DFT results

Within PBE, AuLuGe (P6₃mc, #186) (fixed LaAuGe cell) is found to have a DOS within ~0.2 eV of E_F of 0.314 states/eV per atom.

omega-phase Hf was studied in PBEsol, where its B_0 equals 115 GPa. In experiments on Hf (phase not stated), the bulk modulus is 109 GPa (298 K, isothermal).

TaMo (Pm-3m) (on the lattice of WMo) was studied in PBEsol (remark: without LO-TO splitting), where its ω_max(Γ) equals 249 cm⁻¹.

rutile SnO₂ (P4₂/mnm, #136) (initial structure: rutile) was studied in HSE06, where its calculated direct band gap equals 2.728 eV. As measured, it has a band gap of 3.64 eV.

Cs₂GeH₆ (Fm3̄m, #225) was studied in r2SCAN, where its average electron effective mass equals 0.42 m_0.

Within PET-OMAD-S (machine-learned potential), O3-ScNaO₂ is found to have a C44 of 47.92 GPa, an isotropic Poisson ratio (VRH) of 0.218, a polycrystalline longitudinal sound velocity of 7.507 km/s, a polycrystalline transverse sound velocity of 4.507 km/s and an elastic Debye temperature θ_D of 655.5 K.

NaNCO (R3m) (at 7.5 GPa) was studied in HSE06@PBE, where its calculated band gap equals 6.2 eV.

ordered In₀.₅Al₀.₅N (R3m, #160) was studied in LDA, where its average volume per atom equals 13 A^3/atom.

Within LDA, rock-salt MgS (Fm3̄m, #225) is found to have a C44 of 56.80 GPa, an isotropic Poisson ratio (VRH) of 0.217, a polycrystalline longitudinal sound velocity of 7.644 km/s, a polycrystalline transverse sound velocity of 4.594 km/s and an elastic Debye temperature θ_D of 589.6 K.

Within r2SCAN, Ag (Fm-3m) is found to have an intrinsic resistivity at 300 K of 2 μΩ cm. Experiment gives Ag (Fm-3m) a resistivity of 1.59 μΩ cm (DC).

Within PBEsol, W₂VTa (P4/mmm, #123) is found to have a D_calc of 16.14 g/cc, a ⟨d_NN⟩ of 2.716 Å, a unit cell dimension a of 4.429 Å, a lattice parameter c of 3.144 Å and an average distance from the V site to its 8 nearest neighbors of 2.716 Å.

BN (F4̄3m, #216) was studied in PBEsol on HSE06 bands+SOC, where its spherically averaged electron mobility μ_n (300 K) equals 1144 cm²/Vs and its one-third of the trace of the hole mobility tensor at room temperature equals 341.8 cm²/Vs. Experiment gives it an electron mobility of 200 cm²/(V s) (zincblende, n-type, highest achieved, donor density 6e16 cm-3) and a hole mobility of 500 cm²/(V s) (cubic, 5e+18 carriers per cm³, Hall mobility, p-type).